formula	space group	case	theory	remark	result
adsorbate-free GaAs(111)A in its (2×2) phase	-	neutral Bi atom on As's site, 1.66 nm² cell	r²SCAN+rVV10	-	mean length of the Bi atom's bonds to the host (in the second atomic layer (a fourfold site)) 2.72 Å; mean length of the Bi atom's bonds to the host (in the second atomic layer (a threefold site)) 2.98 Å; mean Bi-host bond length, fourth atomic layer 2.67 angstrom; average Bi–host bond length for Bi in the sixth atomic layer 2.64 angstrom
V_O near the a-ZrO₂/a-Al₂O₃ interface	-	4.1 Å into the amorphous Al2O3 from interface 1, at a site bonded to 3 Al, Fermi level at the VBM of amorphous ZrO2, against O2 molecules	HISS	one site in one model; a nearby site is lower; a lower state of another sort isn't counted; a lower structure may be missing; not checked against measurements	formation energy for a defect charge of +2 -2.62 eV
the reaction MoO2Cl2* → MoOCl2* + O* on Si-terminated Mo3Si(110) precovered with 14.8 H per nm²	-	1.35 nm² cell	optB88-vdW//rev-vdW-DF2	the same calculation in rev-vdW-DF2 missed its lab check on clean surfaces' barriers; the layer rearranges into a higher form than its reference, and a lower one may exist; a lower path, on which other bonds change too, may exist	Ea,app (from the gas-phase reactant) -1.30 eV; difference in gas-referenced transition-state energy between the covered and clean surfaces (covered − clean) 0.95 eV
an antiparallel bilayer of H-WTe2 on SnS2 in AbC AcA stacking	-	sites lettered from the bottom, anions in capitals, strained to a common lattice	optB86b-vdW	not checked against measurements; rough, as the gap is nearly or fully closed	electrostatic potential jump from the vacuum below to the vacuum above 333.8 mV; rigid-layer shear mode frequency 19.7 cm^-1; rigid-layer LBM frequency 29.7 cm^-1
α-cristobalite SiO2(101) with 4.9 single silanols per nm²	-	reaction OH* + NH3 → NH2* + H2O (surface group's replacement), 1.63 nm² cell	transition-state theory on RPBE//r²SCAN+rVV10	not checked against measurements; a higher saddle may lie on the way	log_10 r for barrier crossing from the gas phase (r in s⁻¹ per unoccupied site, p = 1 Torr, T = 100 °C) -21.5; log_10 r for barrier crossing from the gas phase (r in s⁻¹ per unoccupied site, p = 1 Torr, T = 200 °C) -16.7; log_10 r for barrier crossing from the gas phase (r in s⁻¹ per unoccupied site, p = 1 Torr, T = 300 °C) -13.5; log_10 r for barrier crossing from the gas phase (r in s⁻¹ per unoccupied site, p = 1 Torr, T = 400 °C) -11.3; log10 of the first-order rate constant in s⁻¹ for barrier crossing from the adsorbed state at 100 °C -16.5; log10 of the first-order rate constant in s⁻¹ for barrier crossing from the adsorbed state at 200 °C -10.7
free-standing (010) slab of polar orthorhombic (Pca21) Hf₀.₅Zr₀.₅O₂ with 6 cation layers	-	polar axis c, Hf and Zr in alternate planes, 1×2 cell, bare	r²SCAN+rVV10	not checked against measurements; it may have no barrier to the lower form; only metastable; the k-mesh can miss a band edge	E_vac − E_VBM at the surface with the higher E_vac 8.18 eV; ionisation potential referenced to the lower of the two faces' vacuum levels 7.39 eV; χ (face with higher E_vac) 4.00 eV; EEA on the low-vacuum-level side of the slab 3.20 eV
AlN(101̄0) with NH₂ and H coadsorbed on all surface Al and N sites, respectively (one per site)	-	reaction N-AlCl2* + NH2 → N-AlCl(NH2)* + Cl (ligand's substitution by a radical; following N-H* + AlCl3 → N-AlCl2* + HCl; the grafted Al is bonded to one N and two NH2 of the surface), 0.93 nm² cell	transition-state theory on HSE06-D3(BJ)//r²SCAN+rVV10	not checked against measurements; a barrierless path may exist; the products lie above the transition state	log_10 r for barrier crossing from the gas phase (r in s⁻¹ per unoccupied site, p = 1 Torr, T = 100 °C) -2.3; log_10 r for barrier crossing from the gas phase (r in s⁻¹ per unoccupied site, p = 1 Torr, T = 200 °C) -1.2; log_10 r for barrier crossing from the gas phase (r in s⁻¹ per unoccupied site, p = 1 Torr, T = 300 °C) -0.4; log_10 r for barrier crossing from the gas phase (r in s⁻¹ per unoccupied site, p = 1 Torr, T = 400 °C) 0.1; log10 of the first-order rate constant in s⁻¹ for barrier crossing from the adsorbed state at 100 °C 4.0; log10 of the first-order rate constant in s⁻¹ for barrier crossing from the adsorbed state at 200 °C 5.5
bare Ru(0001) surface	-	band of the umbrella of CH3 bonded to Si (one mode per cell) at the reacting site before the step SiMe3* → SiMe2* + Me* (earlier: SiMe3(NMe2) dissociates at its bond to NMe2), 1.0 nm² cell	GGA-PBEsol	not checked against measurements	IR intensity per cell with the field normal to the surface 2.4 km/mol
monoclinic HfO₂	P2₁/c	titanium–vacancy defect pair (Ti_Hf–v_O), on the O site with 4 Hf neighbours at a mean 2.20 Å, net spin 1 μB at charge -1 and 2 μB at charge -2	DD-r²SCAN	-	E(2-/-) - E_VBM 5.57 eV; E_CBM - E(2-/-) 1.01 eV
one extra W atom in phosphosilicate glass whose P:Si atomic ratio is 1:8	-	mean over cells' lowest sites	HSE06 on r²SCAN geometries	not checked against measurements; the glass is a bond-switching model; this method may prefer other sites	E(2+/3+) - E_VBM 1.61 eV; E(+/2+) - E_VBM 2.20 eV
pristine Co(0001)	-	Mo atom (bonded to 8 C, and to 4 Co of the surface) of intact adsorbed Mo(C6H6)2, coverage 1.19 per nm²	PBEsol ΔSCF on r²SCAN+rVV10 geometries	its lab check passed, but had no case like this; partly dissociated, with a bond stretched by over 18%; its calibration, in a metal, may not carry over; about the mean of a spin-split line; less sure for a transition metal in a compound	BE(Mo 3d5/2) relative to the Fermi edge with single-line experimental calibration 227.79 eV
the gas-phase dissociative ionization e⁻ + Co(vtms)(CO)(NO) → Co(CO)(NO)⁺ + SiMe3(vinyl) + 2 e⁻	-	vtms: vinyltrimethylsilane	r²SCAN-D4//ωB97X-D3(BJ)	not checked against measurements	thermochemical threshold at 0 K 9.78 eV